compound & symmetry & functional & formation energy from the elements [eV/atom] & experiment \\
\hline
CaF2 & Fm-3m & r²SCAN & -4.26 & formation enthalpy = -1226.4 kJ/mol (fluorite, 298 K) \\
tetragonal ErIrP & I41md & r²SCAN & -1.36 & - \\
orthorhombic ordered GeSe0.5S0.5 & Pmc21 & r2SCAN+D4 & -0.25 & - \\
Ti2NbPd & Fm-3m & r2SCAN+rVV10 & -0.25 & - \\
orthorhombic LaRhIn2 & Cmcm & r²SCAN & -0.77 & - \\
GeBrF & P212121 & r2SCAN+rVV10 & -1.35 & - \\
trigonal Li2ZrN2 & P-3m1 & r²SCAN & -1.31 & - \\
monoclinic Y7InTa24N48 & Cm & r2SCANh & -1.33 & - \\
tetragonal Ni31Si & I4/mmm & r²SCAN & -0.04 & - \\
VNiB & Cmcm & r²SCAN & -0.58 & - \\
DyAsTe & Pnma & optB86b-vdW & -1.24 & - \\
triclinic Na2Mg(SO3)2·2H2O & P-1 & r2SCAN+rVV10 & -1.67 & - \\
orthorhombic FeCo5 & Cmmm & revTPSS & 0.01 & - \\
cubic La4ZnTe3 & Pm-3m & r2SCAN+rVV10 & -1.43 & - \\
tetragonal Sr11(CN2)2N6 & P42/mnm & HSE06 & -0.62 & - \\
Pd3As & Pnma & r²SCAN & -0.35 & - \\